SrCoSi6 (P4/mmm) by DFT (PBEsol) -> formation energy from the elements -0.3 eV/atom
CdHg2S2Se (R3m) by r2SCAN meta-GGA -> formation energy from the elements -0.4 eV/atom
WPtHg (P4/nmm) by r2SCAN meta-GGA -> formation energy from the elements 0.0 eV/atom
ordered AlP0.8Sb0.2 (I-4) by DFT (PBEsol) -> formation energy from the elements -0.5 eV/atom